Simulation summary

* BiGaGeSe$_{4}$ (space group I$\bar{4}$m2): WC volume 24.8 Å³ per atom
* Ge$_{5}$SiVW$_{2}$ (space group Cm): PBEsol volume 14.4 Å³ per atom